Computed values

At the DFT (PBEsol) level, a (11-20)-oriented surface of Al3NPAs (space group P3m1) (7.3 Å thick layer) shows a surface formation energy of 0.43 J m-2.
According to PET-MAD-S 1.6 (machine-learned potential), the (010) surface of Ta3CN2 (space group Amm2) (13.7 Å film) has a surface formation energy of 3.07 J m-2.
At the DFT (PBE) level, the (0001) surface of Ni3Sn (space group P63/mmc) (6.3 Å film) (remark: doubtful: it includes the strain energy of another functional's geometry) shows a surface formation energy of 1.55 J m-2.
According to PET-OMAD-S (machine-learned potential), the (100) surface of TiPdSi2 (space group Pmn21) (5.9 Å film) has a surface formation energy of 1.39 J m-2.
According to DFT (PBE), a (100)-oriented surface of Ba2Sb (space group I4/mmm) (10.6 Å thick layer) has a surface formation energy of 0.32 J m-2.
According to DFT (PBE), the (001) surface of Cu2GaAlO4 (space group Pnnm) (5.8 Å film) (remark: doubtful: it includes the strain energy of another functional's geometry) has a surface formation energy of 0.98 J m-2.
According to MACE-MPA-0 (machine-learned potential), the (110) surface of PtSn4 (space group Ccce) (8.5 Å film) has a surface formation energy of 0.53 J m-2.
According to PET-OMat-S (machine-learned potential), the (110) surface of TiPdSi (space group F-43m) (10.3 Å film) has a surface formation energy of 1.90 J m-2.
According to DFT (PBEsol), a (001)-oriented surface of rock-salt TiC (space group Fm-3m) (13.0 Å thick layer) (remark: doubtful: it includes the strain energy of another functional's geometry) has a surface formation energy of 1.92 J m-2. In experiments on TiC (Fm-3m), the mean surface energy is 1.19 J/m² (polycrystal).
At the RPBE level, a (001)-oriented surface of karrooite (MgTi2O5) (15.2 Å thick layer) (remark: doubtful: it includes the strain energy of another functional's geometry) shows a surface formation energy of 0.93 J m-2.
According to DFT (PBEsol), a (0001)-oriented surface of α-quartz GeO2 (7.6 Å thick layer) has a surface formation energy of 0.85 J m-2.
At the r2SCAN meta-GGA level, a (100)-oriented surface of IrCoSi2 (space group P21) (9.2 Å thick layer) shows a surface formation energy of 2.30 J m-2.
According to DFT-LDA, a (010)-oriented surface of CdMnZnTe3 (space group Imm2) (8.8 Å thick layer) (remark: doubtful: it includes the strain energy of another functional's geometry) has a surface formation energy of 0.44 J m-2.
According to r2SCAN meta-GGA, a (010)-oriented surface of TaWMoP3 (space group Amm2) (9.7 Å thick layer) (remark: doubtful: it includes the strain energy of another functional's geometry) has a surface formation energy of 2.61 J m-2.
At the PET-OMat-S (machine-learned potential) level, a (010)-oriented surface of ZrTiSi4 (space group Pmmn) (7.2 Å thick layer) shows a surface formation energy of 1.56 J m-2.
At the PET-OMAD-S (machine-learned potential) level, a (110)-oriented surface of SrMgSe2 (space group P4/mmm) (8.9 Å thick layer) shows a surface formation energy of 0.27 J m-2.